Simulation summary

## MoNiB2 in Pnma, no. 62, (001) surface, non-spin-polarized
DFT-r2SCAN results
surface energy γ: 2.53 J/m²

## YbBr2 in Pnnm
r2SCAN+rVV10 results
formation energy: -2.17 eV/atom

## CaMoO3 in Pnma, no. 62
DFT-PBEsol results
formation energy: -2.46 eV/atom
lab value: formation enthalpy -296 kcal/mol (298 K)

## NaSbB6O12 in P-3, no. 147
r2SCAN+rVV10 results
magnetic moment: 0.00 μB per atom

## CsHg2 in Imma, no. 74
r2SCAN+rVV10, for the best-conducting or the mean polarisation results
energy of the lowest-lying plasmon mode for the most conducting or the mean polarization: 6.26 eV

## BaMgTe2 in Pmc21, no. 26
r2SCAN+rVV10 results
magnetic moment: 0.00 μB per atom

## NiGeS in P21/c, no. 14
DFT-r2SCAN results
D_calc: 5.96 g/cc
cohesive energy: 4.24 eV/atom
Fermi-level density of states: 0.073 per eV per atom

## LaCd2 in P6/mmm
DFT-r2SCAN results
magnetic moment: 0.00 μB per atom

## K2TiP2 in Ibam, no. 72
r2SCAN+rVV10 results
formation energy: -0.82 eV/atom

## BaCdSb2 in P4/nmm, no. 129
r2SCAN+rVV10 results
D_calc: 6.45 g/cc
formation energy ΔEcp relative to the most competing phases: 11 meV/atom
cohesive energy: 3.05 eV/atom
Fermi-level density of states: 0.13 per eV per atom
lab value: BaCdSb2 (SrZnBi2 type, I4/mmm): density 6.56 g/cm³ (single crystal, X-ray density, X-ray diffraction)

## K4ZnP2 in R-3m, no. 166
r2SCAN+rVV10 results
theoretical Kane energy EP of the lowest direct interband transition: 0.00 eV
theoretical absorption onset relative to the band gap: 0.80 eV

## BaNdInO4 in Cmcm, no. 63
DFT-r2SCAN results
remark: 4f moments left out
magnetic moment: 0.00 μB per atom